IrCrVB2 [Cmcm, #63] by PBE => net spin moment 0.16 μB per atom